Calculated properties

| Formula | Symmetry | Case | Theory | Atomic volume [A^3/atom] |
|---|---|---|---|---|
| Cd₂O₅Zn₃ | Immm, #71 | at 4 GPa | PET-OMAD-S (machine-learned potential) | 11 |
| GeSiO4 | C2 | -1.5% uniaxial strain along [001] | DFT-PBE | 16 |
| Pb3Zr2TiO9 | Amm2 | - | SevenNet-0 (machine-learned potential) | 14 |
| Bi₂Sb₂SeTe₅ | Cm, #8 | - | PBE+D3(BJ) | 32 |
| TaTiPd2Si4 | Pm | at 2.5 GPa | DFT-r2SCAN | 15 |
| CO₄Si | F222, #22 | - | DFT-PBE | 11 |
| Cd4ZnTe5 | Imm2 | -1% biaxial strain in the (001) plane | DFT-PBE | 34 |
| CdMg4O5 | I-4m2 | - | DFT-PBEsol | 13 |